Simulation summary

A Tl-on-In substitution (Tl_In) in Mg4Pd3In in P4/mmm (25% Tl) was studied in SOGGA11, where its DOS within ~0.4 eV of EF equals 0.341 states/eV per atom.